SrCaS2O8 in R-3, +0.8% uniaxial strain along [0001] by r2SCAN => hole eff. mass (directional harmonic avg.) 2.756 mₑ, strain energy per atom 0.028 meV per atom, σ (uniaxial, tension positive) 0.362 GPa
triclinic C4H4Cl2 in P-1, P = 4.5 GPa by rSCAN (remark: doubtful) => hole eff. mass (directional harmonic avg.) 1.838 mₑ
tetragonal Ba2SeH2 in I4/mmm, under uniaxial strain of -0.8% in the [100] direction by r2SCAN (remark: doubtful: two programs disagree under PBEsol) => hole eff. mass (directional harmonic avg.) 2.323 mₑ
Na3BrI2 in Imm2 by r2SCAN (remark: doubtful) => hole eff. mass (directional harmonic avg.) 1.958 mₑ
orthorhombic K2SnAs2 in Ibam, under uniaxial strain of -1.6% in the [010] direction by r2SCAN (remark: doubtful) => hole eff. mass (directional harmonic avg.) 1.329 mₑ
orthorhombic ordered Mg0.4Cd0.6S0.6Se0.4 in Imm2, under uniaxial strain of -0.5% in the [001] direction by PBEsol => hole eff. mass (directional harmonic avg.) 0.431 mₑ, strain energy per atom 0.061 meV per atom, σ (uniaxial, tension positive) -0.115 GPa
monoclinic Rb2KI3Br6 in C2/m by LDA (remark: doubtful) => hole eff. mass (directional harmonic avg.) 1.380 mₑ
monoclinic Ag2SiS3 in P21/c, under uniaxial strain of +2% in the [010] direction by PBEsol => hole eff. mass (directional harmonic avg.) 1.866 mₑ, strain energy per atom 1.068 meV per atom, σ (uniaxial, tension positive) 0.842 GPa